Calculated properties

Calculations on the (10-10) surface of Ta2NbC3 (space group P-3m1) (10.9 Å film) with GGA-PBEsol yield a WF of 4.3 eV.